According to DFT-LDA, orthorhombic ditantalum pentoxide (Ta2O5) in Pbam (remark: doubtful) has a hole mass (harmonic mean over directions) of 4.375 m_e.